Compound; Space group; Case; Method; Remark; Result
H(ads) on Pt(111); -; -; optB88-vdW//rev-vdW-DF2; the same calculation in rev-vdW-DF2 missed its lab check; ΔE_form, H₂(g) reference -0.38 eV
Al at the (20-21)[1-210] symmetric tilt grain boundary in hcp Ru; -; 1.39 solute atoms per nm²; PBEsol; the same calculation in r2SCAN missed its lab check; minimum segregation energy over all sites, relative to the most stable bulk Ru site (negative if bound) -0.63 eV
adsorbed SiHCl₂ on tetragonal MoSi₂(112) (Si termination, 12.1 O/nm² preadsorbed); -; surface cell area 1.24 nm²; RPBE//rev-vdW-DF2; "the same calculation in rev-vdW-DF2 missed its lab check on clean surfaces; the surface itself rearranges; an adsorbed state may be short-lived; the layer has a lower arrangement that the search missed; may include a further rebuilding of the surface"; change in adsorption energy relative to the clean surface (positive = weaker binding) 1.08 eV
amorphous In-Ga-Zn oxide (In:Ga:Zn = 1:4:1); -; "O atom (bonded to 1 In and 2 Ga; 2.53 Å from the defect) at interstitial H (charge +1; as a hydroxyl; nearest metals Ga at 2.5 Å, Ga at 2.5 Å, Ga at 2.7 Å, Ga at 2.7 Å and Ga at 2.8 Å)"; r²SCAN; "not checked against measurements; a learned potential made the glass; without the cell's charged background, about 0.2 eV higher per unit of positive charge; with the core hole its sign may differ"; "O 1s binding energy shift without final-state effects, relative to the O average in the defect-free film 0.01 eV; initial-state O 1s core-level binding energy shift relative to the same atom in the defect-free structure 0.29 eV"
Pca2₁ ZrO₂ with 3.12% Mg on cation sites, compensated by vacancies on 1.56% of O sites; -; (001) epitaxial film, -2% biaxial strain, alloy modeled by one Zr₃₁MgO₆₃ SQS; r²SCAN+rVV10; -; "effective coordination number around Mg 5.7; average bond length l_av of Mg 2.097 Å; effective coordination number around Zr 6.7; average bond length l_av of Zr 2.128 Å; effective coordination number around O 3.4; average bond length l_av of O 2.125 Å"
dissociative electron ionisation of an isolated AgCl(CO) molecule into AgCl⁺, neutral CO and 2 outgoing electrons; -; -; CCSD(T)//ωB97X-D3(BJ); not checked against measurements; thermochemical onset at 0 K 11.03 eV
Si(111) surface with each outermost Si atom capped by one H atom; -; "F atom (in CHF2; bonded to C; one of 2 alike) of reacted CF2 (turned into CHF2 (with H from the slab, on Si)), adsorption density 0.87 nm⁻²"; PBEsol ΔSCF on r²SCAN+rVV10 geometries; other products may be lower; BE(F 1s) relative to E_vac of the surface prior to adsorption (single-line experimental calibration) 691.25 eV
perovskite LaErO3; -; stress-free, space group Pnma, pseudocubic axes a ≤ b ≤ c; r²SCAN+rVV10; -; "cell length a 4.195 Å; b-axis length 4.195 Å; c-axis length 4.202 Å; V/f.u. 73.91 Å3"
reaction SiCH3* → CH3* + Si* on Si-terminated MnP-type RhSi(011) (axes b < a < c); -; -; harmonic transition-state theory on RPBE//rev-vdW-DF2; -; "log10 of the rate constant of the forward reaction in s⁻¹ at 200 °C 0.7; log10 of the rate constant of the forward reaction in s⁻¹ at 300 °C 2.7; log10 of the rate constant of the forward reaction in s⁻¹ at 400 °C 4.1; log₁₀(k_−1/s⁻¹), reverse step, per site with θ = 1 for each reacting adsorbate, T = 300 °C 1.4"
amorphous Si3N4 with 4.3 NH2 and 4.3 NH per nm²; -; "reaction N-H* + Hf(OiPr)4 → N-Hf(OiPr)3* + iPrOH (Hf(OiPr)4 = tetraisopropoxohafnium) at a full inhibitor layer of acetylacetone (enol) (bound by Hacac + NH2* → C5H7O2* + NH3; 3.4 per nm²), less one molecule per cell,, 1.16 nm² cell, gas at 10 Pa"; transition-state theory on rev-vdW-DF2//r²SCAN+rVV10; "not checked against measurements; crowded by its periodic images; from a constrained structure, not a true saddle; its edge-sharing tetrahedra may be unusually reactive; one patch of a glass that a learned potential made; the slab has a lower form; with estimated vibrations"; "activation energy for reaction out of the adsorbed state from the Arrhenius equation at 250 °C 2.98 eV; log10 of the surface reaction rate constant relative to the adsorbed state, k in s⁻¹, T = 250 °C -15.6"
trilayer MoS₂/MoS₂/WS₂ (AbA/BaB/AbA, bottom layer first); -; stacking listed bottom to top, anions in uppercase, layers strained to a common in-plane lattice constant; HSE06 on r²SCAN+rVV10 geometries; not checked against measurements; "E_v(Γ) vs. top-surface vacuum level -5.766 eV; layer-projected weight of the valence band maximum (VBM) on layer 1 from the bottom 12 %; layer-projected weight of the valence band maximum (VBM) on layer 2 from the bottom 50 %; layer-projected weight of the valence band maximum (VBM) on layer 3 from the bottom 38 %; CBM at K vs. vacuum (top surface) -4.200 eV; fraction of the CBM state localized on layer 1 from the bottom 0.00 %"
monoclinic (P21/c) ZrO2 with Sr on 6.25% of the cation sites and compensating vacancies on 3.12% of the O sites; -; clamped to the polar phase's (111) plane at +2% biaxial strain, in its own lowest orientation, one quasi-random Zr30Sr2O62 cell; LDA; not checked against measurements; "short lattice constant of the pseudocubic cell 4.973 Å; middle pseudocubic lattice parameter 5.112 Å; longest pseudocubic axis 5.297 Å"
methylated a-SiO₂ slab modeling SiOCH, bearing 2.8 Si-CH₃ groups and 1.4 OH groups per nm²; -; "reaction O-H* + Ru(EtCp)2 → O-Ru(EtCp)* + EtCpH (Ru(EtCp)2 = bis(ethylcyclopentadienyl)ruthenium) at a full inhibitor layer of (dimethylamino)trimethylsilane (bound by SiMe3(NMe2) + H* → SiC3H9* + C2H7N; 0.7 per nm²), at a gas pressure of 10 Pa, in a 1.45 nm² simulation cell"; transition-state theory on r²SCAN+rVV10; "not checked against measurements; one patch of a glass that a learned potential made; the slab may have a lower form; with estimated vibrations"; "log10 of the rate coefficient for desorption of the gaseous product in s⁻¹ at 250 °C 6.6; log10 of the reactive uptake coefficient at 250 °C -23.3"
Al₂Ti; #65; V_AlV_Ti, axes labelled so that a is shorter than b; r²SCAN; "this method missed its lab check on diffusion in compounds; a lower path may exist; uses lower magnetic states in which it wasn't relaxed"; "migration barrier along the a axis 1.54 eV; diffusion activation energy Q along the a axis, defect formation plus migration, stoichiometric composition at 300 °C 4.62 eV; migration barrier along the a axis relative to the lowest metastable state on the path 1.09 eV; migration energy along the b axis 1.56 eV; Q_b (formation plus migration), stoichiometric composition at 300 °C 4.63 eV; migration barrier along c 1.78 eV"
Cl in place of one N atom 4.3 Å below the TiN(100) surface; -; -; rev-vdW-DF2; this method missed its lab check on pure metals; substitution energy (Cl taken from gaseous HCl minus ½ H2, N returned to gaseous NH3 minus 3/2 H2) 4.46 eV
the gas-phase dissociative electron attachment e⁻ + InMeF → InF + CH3⁻; -; -; B2GP-PLYP-D3(BJ)//ωB97X-D3(BJ); not checked against measurements; thermochemical onset at 0 K 0.46 eV
the aqueous cleavage of the W-O bond of WO2(OH)-OWO2OH (a cluster model of WO3) by water (helped by NH3); -; 3 further explicit waters, etchant at 1 mol/L, hydrolysis; ωB97M-V/SMD//B3LYP-D4; "this method missed its lab check; the change with temperature is unreliable; the metal has fewer neighbors than in many solids, so may react far more easily than its film; the metal may hold too few waters; ωB97M-V's barriers on metals are below measured ones; forms with a further bridge, which can be much lower, were left out"; "Gibbs energy of activation at 80 °C taken as the largest increase from the reactants or any preceding minimum 56.1 kJ mol⁻¹; log10 of the reaction rate per bond in 1/s from the Eyring equation at 80 °C with 1 M etchant 4.6"
amorphous Al₂O₃ film surface with an areal OH density of 7.2/nm²; -; "reaction C4H12NOSi* + H* → C4H13NOSi at a full inhibitor layer of bis(dimethylamino)dimethylsilane (bound by SiMe2(NMe2)2 + H* → SiC4H12N* + C2H7N; 1.8 per nm²), 1.11 nm² supercell"; transition-state theory on r²SCAN+rVV10; "this method missed its lab check on layers' densities and losses; one patch of a glass that a learned potential made; the slab has a lower form"; log10 of the rate coefficient for desorption of the gaseous product in s⁻¹ at 250 °C 6.5
the gas-phase dissociative electron attachment e⁻ + Mn(OH)2 → Mn(OH)⁻ + OH; -; -; PBE0-D3(BJ)//ωB97X-D3(BJ); not checked against measurements; thermochemical onset at 0 K 3.42 eV
the aqueous conversion of [WO2(C2H4O2)(OH)2(H2O)] (distorted octahedral, singlet, ligand bound by 1 carboxyl O, protonated at carboxyl O) to [WO2(C2H3O2)(OH)(H2O)2] (octahedral, singlet, ligand bound by 1 carboxyl O); -; "balanced by liquid water; ligand, in any protonation state: acetate"; ωB97M-V/SMD//B3LYP-D4 with no outer waters; not checked against measurements; standard Gibbs free energy change at 25 °C 5.0 kJ mol⁻¹
gas-phase dissociative ionization e⁻ + InMe2(SiCl3) → InMe(SiCl3)⁺ + CH3 + 2 e⁻; -; -; B2GP-PLYP-D3(BJ)//ωB97X-D3(BJ); not checked against measurements; thermochemical onset at 0 K 8.86 eV
a-InGaZnO (In:Ga:Zn = 1:1:4); -; "O atom (bonded to 1 In and 3 Zn; 3.30 Å from the defect) at an O vacancy holding one H (charge +1; as H on metal; the missing O was bonded to 4 Zn; nearest metals Zn at 2.1 Å, Zn at 2.3 Å, Zn at 2.4 Å, Zn at 2.6 Å and Zn at 3.3 Å)"; r²SCAN; "such values missed their lab check; a learned potential made the glass; includes a lasting rearrangement of the glass; the sign means little, as η is near 1"; "¹⁷O quadrupole coupling C_Q (eQV_zz/h) 1.93 MHz; η (EFG) 0.98"
a-InGaZnO (In:Ga:Zn = 1:2:1); -; "O atom (bonded to 1 In, 1 Ga and 1 Zn; 3.82 Å from the defect) at interstitial H (charge +1; as a hydroxyl; nearest metals Zn at 2.4 Å, Zn at 2.5 Å, Zn at 2.7 Å, Ga at 3.1 Å and Ga at 3.1 Å)"; r²SCAN; "such values missed their lab check; a learned potential made the glass"; "¹⁷O quadrupole coupling C_Q (eQV_zz/h) 4.67 MHz; η (EFG) 0.64"
zinc blende Al0.67Sc0.33N with Be on 8.33% of the cation sites and O on 8.33% of the anion sites; -; stress-free, one quasi-random Al28Sc16Be4N44O4 cell; LDA; not checked against measurements; a-axis lattice parameter 4.470 Å